## TmCu2Si2(101) surface (space group I4/mmm)
r²SCAN results
γ_surf: 1.82 J m⁻²

## Heusler YPd2Bi(111) surface
r²SCAN results
γ_surf: 0.97 J m⁻²